First-principles data

Compound & Symmetry & Functional & Result \\
\hline
Ba$_3$Mg$_2$In$_4$ & C2/m & DFT (r2SCAN) & mean atoms-in-molecules (AIM) charge on Ba 1.18 e; mean atoms-in-molecules (AIM) charge on Mg 1.11 e; mean atoms-in-molecules (AIM) charge on In -1.44 e \\
Tl3BiI4Br2 & C2 & r²SCAN+rVV10 & mean atoms-in-molecules (AIM) charge on Tl 0.62 e; mean atoms-in-molecules (AIM) charge on Bi 1.30 e; mean atoms-in-molecules (AIM) charge on I -0.49 e; mean atoms-in-molecules (AIM) charge on Br -0.60 e \\
perite (PbBiO$_2$Cl) & - & DFT (r2SCAN) & mean atoms-in-molecules (AIM) charge on Pb 1.38 e; mean atoms-in-molecules (AIM) charge on Bi 1.88 e; mean atoms-in-molecules (AIM) charge on O -1.24 e; mean atoms-in-molecules (AIM) charge on Cl -0.78 e \\
La$_8$NiAu$_2$ & C2/m & DFT (r2SCAN) & mean atoms-in-molecules (AIM) charge on La 0.74 e; mean atoms-in-molecules (AIM) charge on Ni -1.81 e; mean atoms-in-molecules (AIM) charge on Au -2.06 e \\